Simulation summary

At the r²SCAN level, orthorhombic Ca2Zn2Si3 (space group Cmcm) shows a 3d-projected electron count per Zn site in the occupied bands of 10, a mean energy of the filled zinc 3d states measured from the Fermi level of -8.35 eV, a 3p-projected electron count per Si site in the occupied bands of 3.8 and a mean energy of the filled silicon 3p states measured from the Fermi level of -3.52 eV. At the r²SCAN level, rhombohedral Mg4IrZn2 (space group R-3m) shows an ε″ (interband, 3 eV) of 12 and an ε″ (interband, 5 eV) of 5.6. At the r²SCAN level, monoclinic La3Pd4Ga2 (space group C2/m) shows an average volume per atom of 22 Å^3/atom. According to r²SCAN, tetragonal MgHf8 (space group I4/mmm) has a formation enthalpy of 0.1 eV per atom. According to r²SCAN, ScNi9Sn2 (space group P4/mmm) has a formation enthalpy of -0.2 eV per atom. According to r²SCAN, rhombohedral K2YNb6Cl18 (space group R-3) has a magnetization M of 0.0 μ_B/atom. According to r²SCAN, CaVO2(PO4) (space group P21/c) has an elastic tensor component C46 of -8.5 GPa. At the r²SCAN level, tetragonal Rh2SbO6 (space group P42/mnm) shows a 2p-projected electron count per O site in the occupied bands of 4.9 and a mean energy of the filled oxygen 2p states measured from the Fermi level of -4.54 eV. At the r²SCAN level, tetragonal NbCo2Pt (space group P4/mmm) shows a saturation magnetic polarisation J_s of 0.21 T and a degree of spin polarisation at the Fermi energy of -54 %. At the r²SCAN level, tetragonal HfIr2 (space group I41/amd) shows a mean imaginary part of the interband dielectric function from 800 to 2500 nm of 28. According to r²SCAN, orthorhombic CsCaYF6 (space group Imma) has a formation enthalpy of -4.0 eV per atom. According to r²SCAN, orthorhombic UOsB4 (space group Cmmm) has a maximum spin moment within an atomic sphere of 1.52 Bohr magnetons.